r2SCAN run on orthorhombic Hf3BN2 [Immm, no. 71], (001) in-plane biaxial strain of -2.25% (remark: without LO-TO splitting) finished: highest Γ-point phonon frequency = 709 1/cm
HSE06 run on tetragonal TiAu4Al3 [P4/mmm, no. 123] finished: C33 = 191.3 GPa, C44 = 34.33 GPa, ν_H = 0.392, aggregate compressional wave velocity V_P = 4.008 km s⁻¹, speed of sound (shear waves, polycrystal) = 1.687 km s⁻¹, Debye temperature from elastic constants = 224.2 K